Computed values

1. As2SiMoO8 in Pm: WC (remark: doubtful) hole effective mass mh* harmonically averaged over directions 2.234 m_e
2. YInGa2N4 in Cm: PBE hole effective mass mh* harmonically averaged over directions 0.593 m_e